{"compound": "cubic MgPdCuGa", "space_group": "F-43m", "method": "GGA-PBEsol", "bulk modulus [GPa]": 121}
{"compound": "cubic elemental iron (Fe)", "space_group": "Fm-3m", "system": "external pressure of 2.5 GPa", "method": "LDA", "remark": "doubtful", "bulk modulus [GPa]": 355, "measured": "Fe (Im-3m) at ambient pressure: bulk modulus = 160 GPa (approximate value)"}
{"compound": "CdB2TiO6", "space_group": "R-3", "method": "revPBE0", "bulk modulus [GPa]": 143}
{"compound": "tetragonal PdAl2Se4", "space_group": "I-42m", "method": "PET-OMAD-S (machine-learned potential)", "bulk modulus [GPa]": 36}
{"compound": "tetragonal MnNiAl", "space_group": "P4/nmm", "method": "HSE", "bulk modulus [GPa]": 191}
{"compound": "Ta2W2Mo", "space_group": "I4mm", "method": "HSE", "bulk modulus [GPa]": 269}
{"compound": "tetragonal Ni5Ag", "space_group": "P4/mmm", "method": "GGA-PBEsol", "bulk modulus [GPa]": 199}
{"compound": "Ba3PCl3", "space_group": "Pm-3m", "method": "PET-OMAD-S (machine-learned potential)", "bulk modulus [GPa]": 31}
{"compound": "cubic Pb3P4", "space_group": "P-43m", "method": "GGA-PBEsol", "bulk modulus [GPa]": 18}
{"compound": "PbTe3", "space_group": "P4/mmm", "method": "GGA-PBEsol", "bulk modulus [GPa]": 50}
{"compound": "monoclinic W5Ru3", "space_group": "Pm", "method": "GGA-PBEsol", "bulk modulus [GPa]": 320}
{"compound": "hexagonal Pt5Sn", "space_group": "P-62m", "method": "HSEsol", "bulk modulus [GPa]": 260}
{"compound": "orthorhombic Mo2RuNi", "space_group": "Cmmm", "method": "GGA-PBEsol", "bulk modulus [GPa]": 283}
{"compound": "tetragonal ordered Sc0.2In0.8N", "space_group": "I-4m2", "method": "PET-OMat-S+D3(BJ) (machine-learned potential)", "bulk modulus [GPa]": 129}
{"compound": "trigonal BaIrGeO6", "space_group": "P312", "method": "HSE", "remark": "not the ground state", "bulk modulus [GPa]": 107}
{"compound": "rhombohedral Mg2CdZn2S5", "space_group": "R3m", "method": "PET-OMat-S (machine-learned potential)", "bulk modulus [GPa]": 59}
{"compound": "trigonal RbHgGaF6", "space_group": "P312", "method": "SevenNet-0 (machine-learned potential)", "bulk modulus [GPa]": 25}
{"compound": "monoclinic CoSnSi", "space_group": "P21/m", "method": "SevenNet-0 (machine-learned potential)", "bulk modulus [GPa]": 109}
{"compound": "hexagonal TaTiVN3", "space_group": "P-6", "method": "GGA-PBEsol", "bulk modulus [GPa]": 293}
{"compound": "Ni2PdO4", "space_group": "Cmmm", "method": "SevenNet-0 (machine-learned potential)", "remark": "not the ground state", "bulk modulus [GPa]": 152}
{"compound": "trigonal TaTiN2", "space_group": "P31m", "method": "GGA-PBEsol", "bulk modulus [GPa]": 282}
{"compound": "cubic Sr2AlVO6", "space_group": "Fm-3m", "method": "PET-MAD-S 1.6 (machine-learned potential)", "bulk modulus [GPa]": 184}
{"compound": "tetragonal BaMgGa3", "space_group": "I-4m2", "method": "MACE-MPA-0 (machine-learned potential)", "bulk modulus [GPa]": 40}
{"compound": "orthorhombic MgPtH4", "space_group": "Immm", "method": "SevenNet-0 (machine-learned potential)", "remark": "doubtful: it relaxed to a cell whose proportions differ from the given one's by over 8%", "bulk modulus [GPa]": 35}